Simulation summary

| formula | space group | functional | result |
|---|---|---|---|
| NiFe2I8 | C2/m | r2SCAN+U+rVV10 | average Bader charge of Ni 0.80 e; average Bader charge of Fe 1.13 e; average Bader charge of I -0.38 e |
| NpRhAgO6 | P-31c, No. 163 | r²SCAN | volume per atom 13 Å³ per atom |
| UIn2TlI6 | R3, No. 146 | r2SCAN+U | volume per atom 48 Å³ per atom |
| Ga4RuNi3La2 | P-4m2, No. 115 | r²SCAN | plasma energy ħω_p 3.59 eV; square root of the mean-square Fermi velocity 3.95 ×10⁵ m/s; product of resistivity and mean free path 16.2 ×10⁻¹⁶ Ω m²; smallest intraband plasma frequency 2.67 eV; highest plasma frequency ωp in any direction 3.98 eV; ρλ product along the best axis 13.3 ×10⁻¹⁶ Ω m² |